Simulation summary

Compound & Symmetry & Functional & Remark & Energy of formation [eV/atom] \\
\hline
Ga$_2$Al$_2$NSb$_3$ & P$\bar{4}$m2 & MACE-MPA-0 (machine-learned potential) & doubtful: it relaxed to a cell whose proportions differ from the given one's by over 8% & 0.03 \\
Sn$_2$GePb & P3m1 & LDA & doubtful: it includes the strain energy of another functional's geometry & 0.20 \\
GaZn & P4/mmm & PBE & - & 0.07 \\
Ta3NbO10 & Pm & PBE & - & -2.81 \\
LaSc$_2$SbO$_6$ & R32 & PBE & - & -2.85 \\
Pb$_2$SnTiO$_6$ & P4mm & SCAN & doubtful: it includes the strain energy of another functional's geometry & -2.11 \\
TaMoS$_4$ & P$\bar{6}$m2 & LDA & doubtful: it includes the strain energy of another functional's geometry & -1.15 \\
NbMoTe$_4$ & P$\bar{6}$m2 & PET-OMat-S (machine-learned potential) & doubtful: it includes the strain energy of another functional's geometry & -0.35 \\
Al$_6$P$_4$AsSb & Cm & PBE & - & -0.48 \\
RuRh2Co3 & P3m1 & LDA & doubtful: it includes the strain energy of another functional's geometry & 0.13 \\
Pd4Au3Ag2Cd3 & P-3m1 & r2SCAN & - & -0.25 \\
Nb₃ReS₈ & R3m & TPSS & doubtful: it includes the strain energy of another functional's geometry & -0.93 \\
Pb$_2$SSe & R$\bar{3}$m & rev-vdW-DF2 & - & -0.62 \\
KLi$_7$O$_4$ & P$\bar{4}$3m & rSCAN & - & -1.64 \\
Sc$_2$TaNbO$_8$ & C2 & PBE & - & -3.11 \\
GeBi$_2$SeTe$_3$ & Imm2 & PBE & - & -0.12 \\